Relaxed structures from a DFT study of an ordered alloy with Be on 1 of 16 W sites in W (Im-3m); neutral W15Be cell of symmetry Pm-3m, in tension along [100]

They can include metastable forms, forms that only their symmetry keeps from distorting, and reference structures, such as a clean host or a free molecule. Many lattices were held, and may come from another functional.

The crystal with its guest (W15Be), relaxed in r2SCAN with the lattice free:
{"group": "Pm-3m", "cell": {"a": 6.293}, "sites": [["Be", "1a", 0, 0, 0], ["W", "1b", 0.5, 0.5, 0.5], ["W", "3c", 0, 0.5, 0.5], ["W", "3d", 0, 0, 0.5], ["W", "8g", 0.2491, 0.2491, 0.2491]]}

The crystal with its guest (W15Be), relaxed in r2SCAN with its tensile strain held at 1% and its other strains free:
{"group": "P4/mmm", "cell": {"a": 6.275, "c": 6.356}, "sites": [["Be", "1a", 0, 0, 0], ["W", "1b", 0, 0, 0.5], ["W", "1c", 0.5, 0.5, 0], ["W", "1d", 0.5, 0.5, 0.5], ["W", "2e", 0, 0.5, 0.5], ["W", "2f", 0, 0.5, 0], ["W", "8r", 0.2492, 0.2492, 0.2493]]}

The crystal with its guest (W15Be), relaxed in r2SCAN with its tensile strain held at 2.5% and its other strains free:
{"group": "P4/mmm", "cell": {"a": 6.249, "c": 6.45}, "sites": [["Be", "1a", 0, 0, 0], ["W", "1b", 0, 0, 0.5], ["W", "1c", 0.5, 0.5, 0], ["W", "1d", 0.5, 0.5, 0.5], ["W", "2e", 0, 0.5, 0.5], ["W", "2f", 0, 0.5, 0], ["W", "8r", 0.2491, 0.2491, 0.2496]]}

The crystal with its guest (W15Be), relaxed in r2SCAN with its tensile strain held at 5% and its other strains free:
{"group": "P4/mmm", "cell": {"a": 6.206, "c": 6.608}, "sites": [["Be", "1a", 0, 0, 0], ["W", "1b", 0, 0, 0.5], ["W", "1c", 0.5, 0.5, 0], ["W", "1d", 0.5, 0.5, 0.5], ["W", "2e", 0, 0.5, 0.5], ["W", "2f", 0, 0.5, 0], ["W", "8r", 0.249, 0.249, 0.25]]}

The crystal with its guest (W15Be), relaxed in r2SCAN with its tensile strain held at 7.5% and its other strains free:
{"group": "P4/mmm", "cell": {"a": 6.16, "c": 6.765}, "sites": [["Be", "1a", 0, 0, 0], ["W", "1b", 0, 0, 0.5], ["W", "1c", 0.5, 0.5, 0], ["W", "1d", 0.5, 0.5, 0.5], ["W", "2e", 0, 0.5, 0.5], ["W", "2f", 0, 0.5, 0], ["W", "8r", 0.2487, 0.2487, 0.2504]]}

The crystal with its guest (W15Be), relaxed in r2SCAN with its tensile strain held at 10% and its other strains free:
{"group": "P4/mmm", "cell": {"a": 6.109, "c": 6.922}, "sites": [["Be", "1a", 0, 0, 0], ["W", "1b", 0, 0, 0.5], ["W", "1c", 0.5, 0.5, 0], ["W", "1d", 0.5, 0.5, 0.5], ["W", "2e", 0, 0.5, 0.5], ["W", "2f", 0, 0.5, 0], ["W", "8r", 0.2484, 0.2484, 0.2506]]}

The crystal with its guest (W15Be), relaxed in r2SCAN with its tensile strain held at 15% and its other strains free:
{"group": "P4/mmm", "cell": {"a": 5.992, "c": 7.237}, "sites": [["Be", "1a", 0, 0, 0], ["W", "1b", 0, 0, 0.5], ["W", "1c", 0.5, 0.5, 0], ["W", "1d", 0.5, 0.5, 0.5], ["W", "2e", 0, 0.5, 0.5], ["W", "2f", 0, 0.5, 0], ["W", "8r", 0.2478, 0.2478, 0.2478]]}

The crystal with its guest (W15Be), relaxed in r2SCAN with its tensile strain held at 17.5% and its other strains free:
{"group": "P4/mmm", "cell": {"a": 5.928, "c": 7.394}, "sites": [["Be", "1a", 0, 0, 0], ["W", "1b", 0, 0, 0.5], ["W", "1c", 0.5, 0.5, 0], ["W", "1d", 0.5, 0.5, 0.5], ["W", "2e", 0, 0.5, 0.5], ["W", "2f", 0, 0.5, 0], ["W", "8r", 0.2477, 0.2477, 0.2454]]}

The crystal with its guest (W15Be), relaxed in r2SCAN with its tensile strain held at 12.5% and its other strains free:
{"group": "P4/mmm", "cell": {"a": 6.054, "c": 7.08}, "sites": [["Be", "1a", 0, 0, 0], ["W", "1b", 0, 0, 0.5], ["W", "1c", 0.5, 0.5, 0], ["W", "1d", 0.5, 0.5, 0.5], ["W", "2e", 0, 0.5, 0.5], ["W", "2f", 0, 0.5, 0], ["W", "8r", 0.2481, 0.2481, 0.25]]}

The crystal with its guest (W15Be), relaxed in PBEsol with the lattice free:
{"group": "Pm-3m", "cell": {"a": 6.265}, "sites": [["Be", "1a", 0, 0, 0], ["W", "1b", 0.5, 0.5, 0.5], ["W", "3c", 0, 0.5, 0.5], ["W", "3d", 0, 0, 0.5], ["W", "8g", 0.249, 0.249, 0.249]]}

The crystal with its guest (W15Be), relaxed in PBEsol with its tensile strain held at 1% and its other strains free:
{"group": "P4/mmm", "cell": {"a": 6.248, "c": 6.328}, "sites": [["Be", "1a", 0, 0, 0], ["W", "1b", 0, 0, 0.5], ["W", "1c", 0.5, 0.5, 0], ["W", "1d", 0.5, 0.5, 0.5], ["W", "2e", 0, 0.5, 0.5], ["W", "2f", 0, 0.5, 0], ["W", "8r", 0.249, 0.249, 0.2491]]}

The crystal with its guest (W15Be), relaxed in PBEsol with its tensile strain held at 2.5% and its other strains free:
{"group": "P4/mmm", "cell": {"a": 6.221, "c": 6.422}, "sites": [["Be", "1a", 0, 0, 0], ["W", "1b", 0, 0, 0.5], ["W", "1c", 0.5, 0.5, 0], ["W", "1d", 0.5, 0.5, 0.5], ["W", "2e", 0, 0.5, 0.5], ["W", "2f", 0, 0.5, 0], ["W", "8r", 0.249, 0.249, 0.2493]]}

The crystal with its guest (W15Be), relaxed in PBEsol with its tensile strain held at 5% and its other strains free:
{"group": "P4/mmm", "cell": {"a": 6.177, "c": 6.579}, "sites": [["Be", "1a", 0, 0, 0], ["W", "1b", 0, 0, 0.5], ["W", "1c", 0.5, 0.5, 0], ["W", "1d", 0.5, 0.5, 0.5], ["W", "2e", 0, 0.5, 0.5], ["W", "2f", 0, 0.5, 0], ["W", "8r", 0.2489, 0.2489, 0.2496]]}

The crystal with its guest (W15Be), relaxed in PBEsol with its tensile strain held at 7.5% and its other strains free:
{"group": "P4/mmm", "cell": {"a": 6.13, "c": 6.735}, "sites": [["Be", "1a", 0, 0, 0], ["W", "1b", 0, 0, 0.5], ["W", "1c", 0.5, 0.5, 0], ["W", "1d", 0.5, 0.5, 0.5], ["W", "2e", 0, 0.5, 0.5], ["W", "2f", 0, 0.5, 0], ["W", "8r", 0.2487, 0.2487, 0.2499]]}

The crystal with its guest (W15Be), relaxed in PBEsol with its tensile strain held at 10% and its other strains free:
{"group": "P4/mmm", "cell": {"a": 6.078, "c": 6.892}, "sites": [["Be", "1a", 0, 0, 0], ["W", "1b", 0, 0, 0.5], ["W", "1c", 0.5, 0.5, 0], ["W", "1d", 0.5, 0.5, 0.5], ["W", "2e", 0, 0.5, 0.5], ["W", "2f", 0, 0.5, 0], ["W", "8r", 0.2483, 0.2483, 0.2499]]}

The crystal with its guest (W15Be), relaxed in PBEsol with its tensile strain held at 15% and its other strains free:
{"group": "P4/mmm", "cell": {"a": 5.959, "c": 7.205}, "sites": [["Be", "1a", 0, 0, 0], ["W", "1b", 0, 0, 0.5], ["W", "1c", 0.5, 0.5, 0], ["W", "1d", 0.5, 0.5, 0.5], ["W", "2e", 0, 0.5, 0.5], ["W", "2f", 0, 0.5, 0], ["W", "8r", 0.2479, 0.2479, 0.2467]]}

The crystal with its guest (W15Be), relaxed in PBEsol with its tensile strain held at 12.5% and its other strains free:
{"group": "P4/mmm", "cell": {"a": 6.021, "c": 7.049}, "sites": [["Be", "1a", 0, 0, 0], ["W", "1b", 0, 0, 0.5], ["W", "1c", 0.5, 0.5, 0], ["W", "1d", 0.5, 0.5, 0.5], ["W", "2e", 0, 0.5, 0.5], ["W", "2f", 0, 0.5, 0], ["W", "8r", 0.248, 0.248, 0.2489]]}

The crystal with its guest (W15Be), relaxed in RPBE with the lattice free:
{"group": "Pm-3m", "cell": {"a": 6.35}, "sites": [["Be", "1a", 0, 0, 0], ["W", "1b", 0.5, 0.5, 0.5], ["W", "3c", 0, 0.5, 0.5], ["W", "3d", 0, 0, 0.5], ["W", "8g", 0.249, 0.249, 0.249]]}

The crystal with its guest (W15Be), relaxed in RPBE with its tensile strain held at 1% and its other strains free:
{"group": "P4/mmm", "cell": {"a": 6.332, "c": 6.414}, "sites": [["Be", "1a", 0, 0, 0], ["W", "1b", 0, 0, 0.5], ["W", "1c", 0.5, 0.5, 0], ["W", "1d", 0.5, 0.5, 0.5], ["W", "2e", 0, 0.5, 0.5], ["W", "2f", 0, 0.5, 0], ["W", "8r", 0.249, 0.249, 0.2492]]}

The crystal with its guest (W15Be), relaxed in RPBE with its tensile strain held at 2.5% and its other strains free:
{"group": "P4/mmm", "cell": {"a": 6.305, "c": 6.509}, "sites": [["Be", "1a", 0, 0, 0], ["W", "1b", 0, 0, 0.5], ["W", "1c", 0.5, 0.5, 0], ["W", "1d", 0.5, 0.5, 0.5], ["W", "2e", 0, 0.5, 0.5], ["W", "2f", 0, 0.5, 0], ["W", "8r", 0.249, 0.249, 0.2494]]}

The crystal with its guest (W15Be), relaxed in RPBE with its tensile strain held at 5% and its other strains free:
{"group": "P4/mmm", "cell": {"a": 6.26, "c": 6.668}, "sites": [["Be", "1a", 0, 0, 0], ["W", "1b", 0, 0, 0.5], ["W", "1c", 0.5, 0.5, 0], ["W", "1d", 0.5, 0.5, 0.5], ["W", "2e", 0, 0.5, 0.5], ["W", "2f", 0, 0.5, 0], ["W", "8r", 0.2489, 0.2489, 0.2498]]}

The crystal with its guest (W15Be), relaxed in RPBE with its tensile strain held at 7.5% and its other strains free:
{"group": "P4/mmm", "cell": {"a": 6.213, "c": 6.826}, "sites": [["Be", "1a", 0, 0, 0], ["W", "1b", 0, 0, 0.5], ["W", "1c", 0.5, 0.5, 0], ["W", "1d", 0.5, 0.5, 0.5], ["W", "2e", 0, 0.5, 0.5], ["W", "2f", 0, 0.5, 0], ["W", "8r", 0.2486, 0.2486, 0.2501]]}

The crystal with its guest (W15Be), relaxed in RPBE with its tensile strain held at 10% and its other strains free:
{"group": "P4/mmm", "cell": {"a": 6.16, "c": 6.985}, "sites": [["Be", "1a", 0, 0, 0], ["W", "1b", 0, 0, 0.5], ["W", "1c", 0.5, 0.5, 0], ["W", "1d", 0.5, 0.5, 0.5], ["W", "2e", 0, 0.5, 0.5], ["W", "2f", 0, 0.5, 0], ["W", "8r", 0.2483, 0.2483, 0.2502]]}

The crystal with its guest (W15Be), relaxed in RPBE with its tensile strain held at 15% and its other strains free:
{"group": "P4/mmm", "cell": {"a": 6.039, "c": 7.303}, "sites": [["Be", "1a", 0, 0, 0], ["W", "1b", 0, 0, 0.5], ["W", "1c", 0.5, 0.5, 0], ["W", "1d", 0.5, 0.5, 0.5], ["W", "2e", 0, 0.5, 0.5], ["W", "2f", 0, 0.5, 0], ["W", "8r", 0.2478, 0.2478, 0.2468]]}

The crystal with its guest (W15Be), relaxed in RPBE with its tensile strain held at 12.5% and its other strains free:
{"group": "P4/mmm", "cell": {"a": 6.103, "c": 7.144}, "sites": [["Be", "1a", 0, 0, 0], ["W", "1b", 0, 0, 0.5], ["W", "1c", 0.5, 0.5, 0], ["W", "1d", 0.5, 0.5, 0.5], ["W", "2e", 0, 0.5, 0.5], ["W", "2f", 0, 0.5, 0], ["W", "8r", 0.248, 0.248, 0.2493]]}
